Simulation summary

According to r2SCAN with spin–orbit coupling, p-type carriers in CaSn2O5 (Cmcm) has a thermoelectric power (TEP) at 300 K with doping of 1e+18 per cubic centimetre of 743 μV/K, a thermoelectric power (TEP) at 300 K with doping of 1e+19 per cubic centimetre of 544 μV/K, a thermoelectric power (TEP) at 300 K with doping of 1e+20 per cubic centimetre of 347 μV/K and a thermoelectric power (TEP) at 300 K with doping of 1e+21 per cubic centimetre of 155 μV/K.

At the HSE06 with spin–orbit coupling level, electrons in Sr2MgCrN4 (Pmmn) shows a thermoelectric power (TEP) at 300 K with doping of 1e+18 per cubic centimetre of -568 μV/K, a thermoelectric power (TEP) at 300 K with doping of 1e+19 per cubic centimetre of -370 μV/K, a thermoelectric power (TEP) at 300 K with doping of 1e+20 per cubic centimetre of -180 μV/K and a thermoelectric power (TEP) at 300 K with doping of 1e+21 per cubic centimetre of -42 μV/K.

At the r2SCAN with spin–orbit coupling level, p-type carriers in K4ZnP2 (R-3m) (remark: The undoped crystal's own electrons and holes change the coefficient by 10 μV/K or more up to 10¹⁸ per cm³ at 900 K, and the second set's often at heavier doping and lower temperature too. Those values hang on the gap, and on giving electrons and holes the same relaxation time. r2SCAN usually makes a gap too narrow. HSE06 gives these bands a gap of 1.69 eV) shows a thermoelectric power (TEP) at 300 K with doping of 1e+18 per cubic centimetre of 762 μV/K, a thermoelectric power (TEP) at 300 K with doping of 1e+19 per cubic centimetre of 563 μV/K, a thermoelectric power (TEP) at 300 K with doping of 1e+20 per cubic centimetre of 365 μV/K and a thermoelectric power (TEP) at 300 K with doping of 1e+21 per cubic centimetre of 166 μV/K.

According to HSE06 with spin–orbit coupling, p-type carriers in Zr2Pd2InSb (I-42d) has a thermoelectric power (TEP) at 300 K with doping of 1e+18 per cubic centimetre of 583 μV/K, a thermoelectric power (TEP) at 300 K with doping of 1e+19 per cubic centimetre of 386 μV/K, a thermoelectric power (TEP) at 300 K with doping of 1e+20 per cubic centimetre of 200 μV/K and a thermoelectric power (TEP) at 300 K with doping of 1e+21 per cubic centimetre of 76 μV/K.

According to r2SCAN with spin–orbit coupling, p-type carriers in Ag2SnTe2S (Cmc21) (remark: The undoped crystal's own electrons and holes change the coefficient by 10 μV/K or more up to 10¹⁹ per cm³ at 300 K, up to 10²⁰ at 600 K and up to 10²⁰ at 900 K, and the second set's often at heavier doping and lower temperature too. Those values, of which some even have their sign reversed, hang on the gap, and on giving electrons and holes the same relaxation time. r2SCAN usually makes a gap too narrow. HSE06 gives these bands a gap of 0.52 eV) has a thermoelectric power (TEP) at 300 K with doping of 1e+18 per cubic centimetre of 1 μV/K, a thermoelectric power (TEP) at 300 K with doping of 1e+19 per cubic centimetre of 373 μV/K, a thermoelectric power (TEP) at 300 K with doping of 1e+20 per cubic centimetre of 201 μV/K and a thermoelectric power (TEP) at 300 K with doping of 1e+21 per cubic centimetre of 42 μV/K.

According to HSE06 with spin–orbit coupling, conduction electrons in CuSbAs2 (I-42d) has a thermoelectric power (TEP) at 300 K with doping of 1e+18 per cubic centimetre of -15 μV/K, a thermoelectric power (TEP) at 300 K with doping of 1e+19 per cubic centimetre of -43 μV/K, a thermoelectric power (TEP) at 300 K with doping of 1e+20 per cubic centimetre of -90 μV/K and a thermoelectric power (TEP) at 300 K with doping of 1e+21 per cubic centimetre of -37 μV/K.

According to r2SCAN with spin–orbit coupling, electrons in CaZnO2 (P3121) has a thermoelectric power (TEP) at 300 K with doping of 1e+18 per cubic centimetre of -376 μV/K, a thermoelectric power (TEP) at 300 K with doping of 1e+19 per cubic centimetre of -188 μV/K and a thermoelectric power (TEP) at 300 K with doping of 1e+20 per cubic centimetre of -56 μV/K.

According to r2SCAN with spin–orbit coupling, p-type carriers in MgTeO3 (Pnma) has a thermoelectric power (TEP) at 300 K with doping of 1e+18 per cubic centimetre of 709 μV/K, a thermoelectric power (TEP) at 300 K with doping of 1e+19 per cubic centimetre of 511 μV/K, a thermoelectric power (TEP) at 300 K with doping of 1e+20 per cubic centimetre of 313 μV/K and a thermoelectric power (TEP) at 300 K with doping of 1e+21 per cubic centimetre of 121 μV/K.

At the HSE06 with spin–orbit coupling level, conduction electrons in BaSrMgBi2 (Cmc21) shows a thermoelectric power (TEP) at 300 K with doping of 1e+18 per cubic centimetre of -368 μV/K, a thermoelectric power (TEP) at 300 K with doping of 1e+19 per cubic centimetre of -181 μV/K and a thermoelectric power (TEP) at 300 K with doping of 1e+20 per cubic centimetre of -58 μV/K.

According to HSE06 with spin–orbit coupling, holes in La3NbO7 (Cmcm) has a thermoelectric power (TEP) at 300 K with doping of 1e+18 per cubic centimetre of 614 μV/K, a thermoelectric power (TEP) at 300 K with doping of 1e+19 per cubic centimetre of 416 μV/K, a thermoelectric power (TEP) at 300 K with doping of 1e+20 per cubic centimetre of 222 μV/K and a thermoelectric power (TEP) at 300 K with doping of 1e+21 per cubic centimetre of 70 μV/K.

At the HSE06 with spin–orbit coupling level, p-type carriers in AgAl5Te8 (P-42m) shows a thermoelectric power (TEP) at 300 K with doping of 1e+18 per cubic centimetre of 620 μV/K, a thermoelectric power (TEP) at 300 K with doping of 1e+19 per cubic centimetre of 422 μV/K, a thermoelectric power (TEP) at 300 K with doping of 1e+20 per cubic centimetre of 227 μV/K and a thermoelectric power (TEP) at 300 K with doping of 1e+21 per cubic centimetre of 66 μV/K.

According to HSE06 with spin–orbit coupling, p-type carriers in Ba2AlH7 (C2/c) has a thermoelectric power (TEP) at 300 K with doping of 1e+18 per cubic centimetre of 629 μV/K, a thermoelectric power (TEP) at 300 K with doping of 1e+19 per cubic centimetre of 432 μV/K, a thermoelectric power (TEP) at 300 K with doping of 1e+20 per cubic centimetre of 245 μV/K and a thermoelectric power (TEP) at 300 K with doping of 1e+21 per cubic centimetre of 95 μV/K.

At the HSE06 with spin–orbit coupling level, holes in Bi2ZnTiO6 (Cm) shows a thermoelectric power (TEP) at 300 K with doping of 1e+18 per cubic centimetre of 553 μV/K, a thermoelectric power (TEP) at 300 K with doping of 1e+19 per cubic centimetre of 355 μV/K, a thermoelectric power (TEP) at 300 K with doping of 1e+20 per cubic centimetre of 158 μV/K and a thermoelectric power (TEP) at 300 K with doping of 1e+21 per cubic centimetre of 25 μV/K.

According to HSE06 with spin–orbit coupling, holes in LBO (LiB3O5) (Pna21) (remark: The holes are so heavy that they may hop rather than move in bands, which the calculation assumes) has a thermoelectric power (TEP) at 300 K with doping of 1e+18 per cubic centimetre of 695 μV/K, a thermoelectric power (TEP) at 300 K with doping of 1e+19 per cubic centimetre of 497 μV/K, a thermoelectric power (TEP) at 300 K with doping of 1e+20 per cubic centimetre of 301 μV/K and a thermoelectric power (TEP) at 300 K with doping of 1e+21 per cubic centimetre of 119 μV/K.

At the HSE06 with spin–orbit coupling level, electrons in SnGe(PO4)2 (C2/m) shows a thermoelectric power (TEP) at 300 K with doping of 1e+18 per cubic centimetre of -469 μV/K, a thermoelectric power (TEP) at 300 K with doping of 1e+19 per cubic centimetre of -283 μV/K, a thermoelectric power (TEP) at 300 K with doping of 1e+20 per cubic centimetre of -162 μV/K and a thermoelectric power (TEP) at 300 K with doping of 1e+21 per cubic centimetre of -93 μV/K.

At the HSE06 with spin–orbit coupling level, conduction electrons in CuPt-ordered Ga0.5Al0.5As shows a thermoelectric power (TEP) at 300 K with doping of 1e+18 per cubic centimetre of -208 μV/K, a thermoelectric power (TEP) at 300 K with doping of 1e+19 per cubic centimetre of -75 μV/K and a thermoelectric power (TEP) at 300 K with doping of 1e+20 per cubic centimetre of -83 μV/K.